RPBE ΔSCF on r²SCAN+rVV10 geometries run on clean (110) surface of RuAl, surface Al atom (bonded to 6 Ru and 3 Al, and to Cl of the adsorbate; level with the adsorbate-free surface's top heavy atom) beside reacted SiMe3Cl (split into C2H6Si (on Ru), CH3 (on Ru) and Cl (on Al and Ru)), coverage 1.00 per nm² (remark: its lab check passed, but had no case like this; its calibration, in a metal, may not carry over; other products may be lower) finished: binding energy of the Al 2p3/2 photoemission line (zero at the Fermi level, calibrated using one measured line) = 72.30 eV
HSE06 ΔSCF on r²SCAN+rVV10 geometries run on amorphous Al2O3 with 7.2 OH groups/nm², surface Al atom (bonded to 4 O, and to C of the adsorbate; 1.7 Å below the adsorbate-free surface's top heavy atom) beside intact adsorbed 1,3-dimethylimidazol-2-ylidene, coverage 0.90 per nm² (remark: one small patch, and a learned potential made the glass; the surface is metastable, as it has a lower form; its calibration, in a metal, may not carry over) finished: Al 2p3/2 binding energy (referenced to the vacuum level of the adsorbate-free surface, calibrated to one measured line) = 79.57 eV
r²SCAN ΔSCF on r²SCAN+rVV10 geometries run on clean (110) surface of NiAl, surface Al atom (bonded to 6 Ni and 3 Al, and to O of the adsorbate; 0.2 Å above the adsorbate-free surface's top heavy atom) beside intact adsorbed N2O, coverage 1.08 per nm² (remark: its lab check passed, but had no case like this; its calibration, in a metal, may not carry over; at best metastable, as a reacted form is lower) finished: binding energy of the Al 2p3/2 photoemission line (zero at the Fermi level, calibrated using one measured line) = 72.66 eV
PBEsol ΔSCF on r²SCAN+rVV10 geometries run on adsorbate-free Al (111) facet, surface Al atom (bonded to 9 Al, and to O of the adsorbate; 0.1 Å above the adsorbate-free surface's top heavy atom; one of 3 alike) beside adsorbed atomic O, coverage 0.91 per nm² (remark: its lab check passed, but had no case like this) finished: binding energy of the Al 2p3/2 photoemission line (zero at the Fermi level, calibrated using one measured line) = 73.12 eV, Al 2p3/2 binding energy shift relative to the substrate peak = 0.48 eV
PBEsol ΔSCF on r²SCAN+rVV10 geometries run on 0.5 ML O(3-fold hollow)/Mo(110)-(2×1), Al atom (bonded to O and 2 C, and to O of the surface) of intact adsorbed AlMe2(OiPr), coverage 0.89 per nm² (remark: its lab check passed, but had no case like this; its calibration, in a metal, may not carry over; at best metastable, as a reacted form is lower) finished: binding energy of the Al 2p3/2 photoemission line (zero at the Fermi level, calibrated using one measured line) = 73.09 eV
r²SCAN ΔSCF on r²SCAN+rVV10 geometries run on amorphous SiO2 surface at a coverage of 4.1 Si-CH3 groups per nm², Al atom (in C2H6Al; bonded to 2 C, and to O of the surface) of reacted AlMe3 (split into C2H6Al (on O) and CH3 (on Si)), coverage 0.69 per nm² (remark: its lab check passed, but had no case like this; one small patch, and a learned potential made the glass; its calibration, in a metal, may not carry over; other products may be lower) finished: Al 2p3/2 binding energy (referenced to the vacuum level of the adsorbate-free surface, calibrated to one measured line) = 79.23 eV
r²SCAN ΔSCF on r²SCAN+rVV10 geometries run on clean (10-10) surface of AlN, surface Al atom (bonded to 3 N, and to O of the adsorbate; 0.1 Å below the adsorbate-free surface's top heavy atom) beside intact adsorbed acetylacetone (enol), coverage 1.08 per nm² (remark: its lab check passed, but had no case like this; its calibration, in a metal, may not carry over; at best metastable, as a reacted form is lower) finished: Al 2p3/2 binding energy (referenced to the vacuum level of the adsorbate-free surface, calibrated to one measured line) = 78.08 eV